near-interface Si vacancy in HfO2/Si(001), 4.6 Å into the Si from interface 1, the upper (001) face of Si against HfO2, at a site bonded to 4 Si, Fermi level at the VBM of Si, against Si | DFT-HSE06 (remark: one site in one model; the defect moves or rebonds away from this site; not checked against measurements) | formation energy of the 0 charge state 2.37 eV | formation energy of the -2 charge state 4.56 eV
an antiparallel bilayer of GaS in AbbA BaaB stacking, sites lettered from the bottom, anions in capitals | DFT (LDA) (remark: not checked against measurements) | VBM energy with the top-side vacuum level set to zero -6.089 eV | E_CBM − E_vac (top side) -4.121 eV
unsupported ultrathin film of rutile-phase SnO2 (P42/mnm) consisting of 4 cation planes parallel to (110), 2×1 cell, with 2 × (O replaced by 2 F) on each face per 43 Å² cell | r²SCAN+rVV10 (remark: not checked against measurements; the k-mesh can miss a band edge) | average ionization potential of the two surfaces 9.93 eV | electron affinity averaged over both surfaces 7.80 eV | calculated band gap (counting any surface states) 2.12 eV
reactant complex of the gas-phase reaction Mo(cyclo[CH2CHCHCHCHCHCH])(CO)2 + Si(OH)(NH2)3 → MoH(cyclo[CH2CHCHCHCHCHCH])(OSi(NH2)3)(CO)2, singlet; second reactant: a molecular model of a silanol on nitride; surface modeled: silicon nitride | ωB97M-V//ωB97X-D3(BJ) (remark: not checked against measurements) | H_rel (298 K, separated reactants as zero) -116.2 kJ mol⁻¹
monoclinic Hf0.5Zr0.5O2, space group P21/c, doped with gallium (6.25% of cation sites) and containing 1.56% compensating oxygen vacancies, clamped to the polar phase's (001) plane at -2% biaxial strain, in its own lowest orientation, one quasi-random Hf15Zr15Ga2O63 cell | r²SCAN+rVV10 | volume per cation 33.52 Å^3 | in-plane film stress, averaged over the two in-plane directions (tensile > 0) -8.5 GPa
Si (elemental silicon), (C_i + S_Si) complex, charge +1, spin 1/2, about Cs symmetry, nucleus: Si with 4 Si at 2.35 Å, 5.43 Å from the atom with the most spin, mean of 2 alike | DFT-HSE06 | Voronoi spin population of the atom 0.009 electrons | l = 0 projected spin population in the atom's PAW sphere 0.001 electrons | local p-channel spin population (PAW-sphere projection) 0.003 electrons
intermediate of the gas-phase reaction Al(CH3CH(CH3)O)(CH3)2 + cyclo[OSiH2OSiH2OSiH2OSiH2] → Al(OSiH2OSiH2OSiH2OSiH2OCH(CH3)2)(CH3)2, singlet, with both the old and the new bonds; second reactant: a molecular model of a siloxane ring of four Si; surface modeled: silica | r²SCAN-D4//ωB97X-D3(BJ) (remark: not checked against measurements) | H_rel (298 K, separated reactants as zero) -95.4 kJ mol⁻¹
Mo3Al in Pm-3n, no. 223, H_i | r²SCAN + defect scattering theory (remark: not checked against measurements) | specific residual resistivity (dilute limit) 1.33 μΩ cm per at.%
gas-phase reaction [WOF4]2 → 2 WOF4 | a collision-limit estimate on ωB97M(2)//PBE0-D3(BJ) (remark: not checked against measurements) | upper limit of log10 k∞ (k∞ in s⁻¹) at 200 °C 10.6 | upper limit of log10 k∞ (k∞ in s⁻¹) at 300 °C 12.0 | upper limit of log10 k∞ (k∞ in s⁻¹) at 400 °C 12.9
reaction AlI3(g) + 1/4 [CuCl]4(g) → Cu(s) + AlClI2(g) + 1/2 I2(g) | RPBE//rev-vdW-DF2 (remark: this method missed its lab check, putting depositions too far uphill) | reaction energy from total electronic energies 0.05 eV | ΔG_rxn (200 °C, each gas at 1 bar) -0.07 eV | ΔG_rxn (300 °C, each gas at 1 bar) -0.10 eV | ΔG_rxn (400 °C, each gas at 1 bar) -0.12 eV
hcp calcium metal in P63/mmc, no. 194, r2SCAN structure | HSE06 + Boltzmann transport with a constant mean free path (remark: the same calculation in r2SCAN missed its lab check; the mean Hall coefficient's sign depends on the scattering that is assumed) | ordinary RH at 295 K (H ∥ a, low-field limit, negative if electron-like) -0.738 ×10⁻¹⁰ m³/C | ordinary Hall resistivity per unit field ρH/B at 295 K for weak B along c (negative for electron-like conduction) -0.803 ×10⁻¹⁰ m³/C | low-field ordinary Hall constant at 295 K, averaged over field directions (positive if hole-like) -0.760 ×10⁻¹⁰ m³/C
elementary step cyclo[C(CCH2)CHCH(O)CHCHCH]* + O* -> cyclo[C(CCH)CHCH(O)CHCHCH]* + OH* on the Mo(111) surface | harmonic transition-state theory on rev-vdW-DF2 (remark: this method missed its lab check on barriers) | log₁₀(k1/s⁻¹), forward step, per site with θ = 1 for each adsorbed reactant, T = 200 °C 4.3 | log₁₀(k1/s⁻¹), forward step, per site with θ = 1 for each adsorbed reactant, T = 300 °C 5.8 | log₁₀(k1/s⁻¹), forward step, per site with θ = 1 for each adsorbed reactant, T = 400 °C 6.9 | log10 of the reverse rate constant in s⁻¹ at 300 °C, per site at unit coverages 7.3